Formula  Symmetry  System  Method  Remark  Result
trigonal Al3Ni2  P-3m1, no. 164  Br trapped at a vacancy of Al, energetically preferred Al site, Br adjacent to 5 Ni and 3 Al, includes forming the vacancy, Br2 gas as the bromine source, removed atom going to pure aluminum  r²SCAN+rVV10 on rescaled r²SCAN geometries  not checked against measurements  dissolution energy neglecting zero-point vibrations 3.05 eV; solution energy with zero-point vibrational energy (ZPVE) evaluated at the r2SCAN level 3.06 eV
the gas-phase ligand exchange Mo((CH3)3CN)2(N(CH3)2)2 + SiH2Cl2 → MoH((CH3)3CN)2(N(CH3)2) + SiHCl2N(CH3)2  -  -  transition-state theory with Eckart tunneling on r²SCAN-D4//ωB97X-D3(BJ)  not checked against measurements; overstated, as the saddle lies below the reactants  log10(k∞/cm³ molecule⁻¹ s⁻¹) at 100 °C -17.3; log10(k∞/cm³ molecule⁻¹ s⁻¹) at 200 °C -17.4; log10(k∞/cm³ molecule⁻¹ s⁻¹) at 300 °C -17.3; log10(k∞/cm³ molecule⁻¹ s⁻¹) at 400 °C -17.3
the reaction HCHO* → HCO* + H* on Ru(0001) precovered with 1.3 dmbd per nm²  -  1.59 nm² cell, dmbd: 2,3-dimethylbutadiene  optB88-vdW//rev-vdW-DF2  the same calculation in rev-vdW-DF2 missed its lab check on clean surfaces' barriers; an adsorbed state may be short-lived  Ea,rev (from separately adsorbed products) 0.38 eV
amorphous GeS2  -  one Cl2 molecule, at one cell's lowest site, centred 3.68 Å from the nearest atom of the undisturbed glass, closest contact Cl to S 2.65 Å, at rest  r²SCAN+rVV10  a learned potential made the glass; for the intact gas, which may also react with the glass  molecular Bader charge -0.22 e; guest molecule bond length 2.107 Å; Δr_max of the host atoms 0.15 Å; glass strain energy 0.04 eV
the gas-phase abstraction CuI + SiCl3 → Cu + SiCl3I  -  -  CCSD(T)//ωB97X-D3(BJ)  the same calculation in ωB97M-V missed its lab check on activation energies; the saddle lies below the separated products; its basis overbinds saddles with such heavy atoms, so the barrier is probably too low  enthalpy barrier at 298 K with respect to the free reactants on the doublet potential energy surface -33.8 kJ/mol
gaseous AlCl2(NHtBu)  -  name: (tert-butylamido)dichloroaluminium  CCSD(T)//ωB97X-D3(BJ)  -  IE_v 9.34 eV
reactant complex of the gas-phase protolysis Rh(CH2CHCHCH2)Cp + CH3C(O)OH → Rh(CH2CHCHCH2)(CH3C(O)O) + CpH  -  spin multiplicity 1  r²SCAN-D4//ωB97X-D3(BJ)  not checked against measurements  ΔH_298 with respect to the isolated reactants -34.7 kJ/mol
free-standing ZrO2 slab (parent phase: monoclinic P21/c, orientation: (-111), cation layers: 6)  -  clean surfaces, 1 Be substituting for Zr and 1 O vacancy per 44 Å² cell, dopants in the subsurface (second) cation layer  r²SCAN on r²SCAN+rVV10 geometries  the same calculation in r2SCAN+rVV10 missed its lab check; includes a lasting rearrangement of the host; includes a move of the O vacancy to the surface  Be segregation energy relative to the film center, negative when favorable -0.631 eV per Be
ferroelectric orthorhombic HfO2  -  pair made of Mg on the Hf site and an O vacancy, charge +1, spin 1/2, on the O site with 3 Hf at a mean 2.10 Å, about C1 symmetry, nucleus: O with 1 Mg at 2.06 Å and 3 Hf at 2.10 to 2.21 Å, 2.86 Å from the atom with the most spin  hybrid DFT (HSE06)  this charge is never the stable one; the electron may be partly the host's own  isotropic ¹⁷O HFCC -3.56 MHz; anisotropic ¹⁷O hyperfine coupling constant b (A∥ = a + 2b) -3.56 MHz; net unpaired spin inside the atomic Voronoi polyhedron 0.018 electrons; PAW-sphere s spin population of the atom 0.001 electrons; net p-electron spin within the atom's projector augmented-wave sphere 0.017 electrons
clean Cu2O(111) slab  -  C atom (in C6H16NSi; bonded to 3 H and C; one of 4 alike) of reacted SiH3(NiPr2) (split into C6H16NSi (on Cu and O) and H (on Cu)), adsorbed at an areal density of 0.81/nm²  r²SCAN ΔSCF on r²SCAN+rVV10 geometries  not checked against measurements; another termination may be more stable; the surface is metastable, as it has a lower form; includes a rearrangement of the slab; other products may be lower  C 1s binding energy shift relative to C bonded to 3 H and C in gas-phase SiH3(NiPr2) -0.21 eV; C 1s chemical shift in the initial-state approximation, referenced to carbon bonded to 3 H and one C in the free SiH3(NiPr2) molecule 1.35 eV; ΔBE_final-state(C 1s) vs. C bonded to 3 H and C in SiH3(NiPr2)(g) -1.56 eV
Ta2AlC  P63/mmc  Y on Ta's site  DFT (r2SCAN)  -  magnetic moment on the Y atom 0 μ_B; Ω_rel 10.0 Å^3; closest Y-C contact 2.35 Å; closest Y-Al contact 2.87 Å
stepped W(110) surface with a single Fe adatom at a close-packed step  -  -  transition-state theory on RPBE with r²SCAN+rVV10's prefactor  the same calculation in r2SCAN+rVV10 missed its lab check on barriers; the prefactor is assumed, and may be tenfold off  kex,down per path (T = 25 °C) 1.4e-12 s⁻¹; kex,down per path (T = 100 °C) 9.3e-08 s⁻¹; kex,down per path (T = 250 °C) 0.030 s⁻¹; kex,down per path (T = 400 °C) 34 s⁻¹
am-Ga2O3  -  O atom (bonded to 3 Ga; 2.67 Å from the defect) at an O vacancy holding one H (charge -1; as H on metal; the missing O was bonded to 3 Ga; nearest metals Ga at 1.4 Å, Ga at 1.5 Å, Ga at 2.6 Å, Ga at 2.8 Å and Ga at 3.4 Å)  DFT (r2SCAN)  not checked against measurements; a learned potential made the glass; the structure isn't a minimum in HSE06; metals trap two of the electrons; without the cell's charged background, about 0.2 eV higher per unit of positive charge; with the core hole its sign may differ  initial-state oxygen 1s core-electron binding energy minus its mean value in the film without defects -0.25 eV; defect-induced initial-state shift in the O 1s binding energy of the same atom -0.09 eV
amorphous mixed oxide of indium, gallium and zinc in the atomic proportions 1:3:2  -  O atom (bonded to 2 In and 2 Zn; 2.68 Å from the defect) at interstitial H (charge +1; as a hydroxyl; nearest metals Zn at 2.5 Å, Zn at 2.5 Å, In at 2.6 Å, In at 2.7 Å and In at 2.8 Å)  LAK on r²SCAN geometries  such values missed their lab check; a learned potential made the glass  ¹⁷O C_Q -1.17 MHz
ZnSe (F-43m) with Al on 1.56% of the Zn sites (3.4×10²⁰ cm⁻³)  -  periodic array of neutral dopants, at the undoped r2SCAN lattice, no spin-orbit coupling  DFT (r2SCAN)  not checked against measurements  dopant-induced VB edge shift (host-core reference) -0.025 eV; spectral weight PKm(k) of the valence band edge state 97 %; Al character of the VBM 0.0 %; doping-induced conduction band edge shift (aligned at the host cores) -0.037 eV; unfolded spectral weight of the conduction band minimum 99 %; Al contribution to the conduction band minimum 1.0 %
loss of the hmds ligand from gas-phase BCl2(hmds) to give BCl2  -  hmds: bis(trimethylsilyl)amido  r²SCAN-D4//ωB97X-D3(BJ)  not checked against measurements  bond strength (BDE, 0 K) 5.21 eV
amorphous mixed oxide of indium, gallium and zinc in the atomic proportions 4:1:1  -  O atom (bonded to 2 In and 1 Zn; 3.07 Å from the defect) at an O vacancy with one H 3.7 Å away (charge -1; as H on metal; the missing O was bonded to 4 In; the metals nearest to the vacant site are Ga at 1.7 Å, In at 1.7 Å, In at 1.8 Å, In at 3.2 Å and Zn at 3.6 Å)  DFT (r2SCAN)  such values missed their lab check; a learned potential made the glass; it may ionize in a larger cell; metals trap two of the electrons, and in HSE06 such forms are almost never as stable as charge +1  ¹⁷O C_Q 4.85 MHz; ηQ 0.32
bare, unpassivated (-111) surface of the monoclinic polymorph of ZrO2  -  S atom (in CH3S; bonded to C, and to 2 Zr of the surface; accepting an H bond from O) of reacted MeSH (split into CH3S (on Zr) and H (on O)), adsorbed at an areal density of 0.75/nm²  r²SCAN on r²SCAN+rVV10 geometries  other products may be lower  ground-state Bader charge of S -0.60 e; net Bader charge of the core-ionized sulfur atom, core-hole charge included -0.34 e; increase in the adsorbate's Bader electron population with the core hole (an overestimate of the charge transfer) 0.33
amorphous gallium-zinc oxide (1:5 Ga:Zn)  -  O atom (bonded to 1 Ga and 2 Zn; 3.76 Å from the defect) at an O vacancy holding one H (charge +1; as H on metal; the missing O was bonded to 1 Ga and 3 Zn; nearest metals Zn at 1.9 Å, Ga at 2.0 Å, Zn at 2.0 Å, Zn at 2.4 Å and Zn at 3.1 Å)  LAK on r²SCAN geometries  such values missed their lab check; a learned potential made the glass  ¹⁷O C_Q 4.96 MHz
zero-bias junction of w-Al0.86Sc0.14N(0001) with V-terminated VN(111) on both sides  -  monodomain film with 8 cation planes and abrupt contacts, minority cation ordered in zigzag chains, mismatch taken up by straining the rocksalt VN, contact at the tail end of P  r²SCAN+rVV10  not checked against measurements  height of the first electrode layer above the film's outermost cations 2.46 Å; buckling of the first electrode layer 0.42 Å; area-normalized Bader charge of the adjacent half-electrode 5.11 e/nm²; mean Bader charge on the outermost nitrogen atoms of the film -2.19 e; largest outward offset of the film's N from its terminal cation layer 0.73 Å
diffusion of the pair of substitutional Mn and a vacancy on Al sites along the (112)[1-10] symmetric tilt grain boundary in θ-CuAl2  -  -  DFT (PBEsol)  not checked against measurements; the defect's lowest form includes an antisite, and might come apart  segregation energy relative to the same defect in bulk CuAl2 (negative = favourable) -1.65 eV
extra tin atom in H-free silicon oxycarbide glass containing 9% C  -  charge q = +1, EF − E_VBM = Eg/2, mean of the per-cell minimum-energy sites  r²SCAN+rVV10 on r²SCAN geometries  not checked against measurements; the glass is a bond-switching model; the glass settled further in some cells  solution energy referenced to bulk Sn 2.08 eV; solution energy relative to a free tin atom -1.31 eV
stepped Ni(100) surface with a single Sb adatom at a close-packed step  -  -  transition-state theory on RPBE  the same calculation in r2SCAN+rVV10 missed its lab check on barriers  step-edge diffusion hop rate per path along the lower side of the step at 25 °C 2e+06 s⁻¹; step-edge diffusion hop rate per path along the lower side of the step at 100 °C 3.4e+07 s⁻¹; step-edge diffusion hop rate per path along the lower side of the step at 250 °C 8.3e+08 s⁻¹; step-edge diffusion hop rate per path along the lower side of the step at 400 °C 4.9e+09 s⁻¹
AlN:Zr with compensating cation vacancies, layered hexagonal with the layers fixed flat, cation-site fractions 6.25% Zr and 2.08% vacant  -  epitaxially strained to the (0001) plane of the wurtzite phase at -2% biaxial strain, single Al44Zr3N48 SQS  r²SCAN+rVV10  -  cell volume normalised by the number of cation sites 18.85 Å^3; lattice constant ratio (c/a) 1.481; (σxx + σyy)/2 with z along the plane normal, tensile positive -42.2 GPa
PF3 adsorbed on the Al/Rh-terminated (110) surface of RhAl precovered with Al at 11.9 nm⁻²  -  slab cell with a surface area of 1.01 nm²  optB88-vdW//rev-vdW-DF2  the same calculation in rev-vdW-DF2 missed its lab check on clean surfaces  adsorption energy, with more negative values meaning stronger binding -0.34 eV; change in adsorbate binding energy from the clean surface (positive = weakened, negative = strengthened) 1.36 eV
tetragonal O2Ru  P42/mnm, no. 136  P trapped at a vacancy of O, P coordination: 3 O, host Ru off-site, includes vacancy creation, reference states: gaseous P2 for P, pure element for removed O  r²SCAN+rVV10 on rescaled r²SCAN geometries  not checked against measurements; run without spin, though r2SCAN would give the crystal moments  dissolution energy neglecting zero-point vibrations 0.78 eV; solution energy with zero-point vibrational energy (ZPVE) evaluated at the r2SCAN level 0.87 eV
zinc-blende GeSi  -  pair made of F in an interstitial position and O in an interstitial position, an ordered alloy, charge 0, spin 1/2, about Cs symmetry, nucleus: F with 1 Si at 1.69 Å, part of the defect, 4.48 Å from the atom with the most spin  r²SCAN on HSE06 geometries  this charge is never the stable one; sensitive to the k-mesh; in a test radical the isotropic part was over 25% off the all-electron value  isotropic ¹⁹F hyperfine coupling constant 28.3 MHz; ¹⁹F axial hyperfine parameter (A∥ − a_iso)/2 17.1 MHz
amorphous indium-zinc oxide (1:1 In:Zn)  -  In atom (bonded to 5 O; 3.08 Å from the defect) at interstitial H (charge -1; as a hydroxyl; nearest metals Zn at 2.4 Å, Zn at 2.5 Å, Zn at 2.8 Å, Zn at 2.8 Å and Zn at 2.8 Å)  DFT (r2SCAN)  not checked against measurements; a learned potential made the glass; it may ionize in a larger cell; metals trap two of the electrons, and in HSE06 such forms are almost never as stable as charge +1; without the cell's charged background, about 0.2 eV higher per unit of positive charge; with the core hole its sign may differ  initial-state indium 1s core-electron binding energy minus its mean value in the film without defects -0.02 eV; defect-induced initial-state shift in the In 1s binding energy of the same atom 0.01 eV
gas-phase silylation Ru(Me-amd)2(CO)2 + SiH2Cl2 → Ru(Me-amd)(SiHCl2)(CO)2 + HMe-amd  -  HMe-amd: N,N'-dimethylacetamidine, Me-amd: N,N'-dimethylacetamidinate  ωB97M-V//ωB97X-D3(BJ)  not checked against measurements; part of the path wasn't followed, so the barrier may be higher  activation enthalpy ΔH‡ at 298 K for the singlet pathway from isolated reactants 40.2 kJ/mol
Hf(NEtMe)4 adsorbed on bare Ta(110)  -  coverage 0.81 × 10¹⁴ cm⁻², molecular state  rev-vdW-DF2  -  d_min(N_ads-Ta_surf) 2.29 Å
Mo(110)/m-HfO2(010)/Mo(110) stack with 5.6 extra O atoms per nm²  -  Mo atom (bonded to 1 Si at 2.47 Å and 12 Mo at 2.62 to 3.15 Å; bonded to the added Si; 2.3 Å into the electrode from the electrode's outer plane) at Si on Mo's site (0.4 Å into the electrode from the electrode's outer plane) in a stack  LAK ΔSCF on r²SCAN geometries  atoms' shifts narrowly missed their lab check; one small model of the interface; includes a wider rearrangement of the stack  Mo 3d5/2 BE (vs. EF, calibrated to one measured line) 228.00 eV; Mo 3d core-level shift (CLS) referenced to the mean binding energy within the electrode in the absence of the defect -0.18 eV
alpha-Ge  -  pair made of In on a lattice site and N on a lattice site, ground-state configuration in each charge state  DFT (r2SCAN)  -  algebraically smallest eigenvalue of Pij, the elastic dipole tensor, in the 0 charge state (positive if the crystal expands) -7.2 eV; intermediate principal elastic dipole component, charge 0 (sign convention: positive = expansive) -7.2 eV; maximum eigenvalue of the elastic dipole tensor Pij for q = 0 (positive = expansive) -6.0 eV